{"compound": "LaGeTaO₆", "space_group": "No. 102", "method": "r2SCAN meta-GGA", "ΔEf [eV/atom]": -2.78}
{"compound": "Zn₂PbS₃", "space_group": "No. 156", "method": "r2SCAN meta-GGA", "ΔEf [eV/atom]": -0.74}
{"compound": "Al₂GaSb₃", "space_group": "No. 186", "method": "HSE06 hybrid DFT", "ΔEf [eV/atom]": -0.26}
{"compound": "C₁₀H₆Cl₂AuI₄N₂", "space_group": "No. 2", "method": "rVV10", "ΔEf [eV/atom]": -0.06}
{"compound": "Cu₅Ag₂Ni", "space_group": "No. 47", "method": "DFT (PBEsol)", "ΔEf [eV/atom]": 0.11}
{"compound": "SrHOBr", "space_group": "No. 186", "method": "mBEEF", "remark": "doubtful: it includes the strain energy of another functional's geometry", "ΔEf [eV/atom]": -2.25}
{"compound": "K2Cu2TiSe4", "space_group": "C222", "method": "r2SCAN meta-GGA", "ΔEf [eV/atom]": -1.12}
{"compound": "Sn₃TaS₅Te₃", "space_group": "No. 156", "method": "rev-vdW-DF2", "ΔEf [eV/atom]": -0.35}